- TaVO5 (P4/nmm), neutral V vacancy, 28-atom cell: HSEsol theoretical gap between filled and empty levels 1.265 eV, net spin moment of the cell 5 μB, largest spin moment on one atom 0.990 μB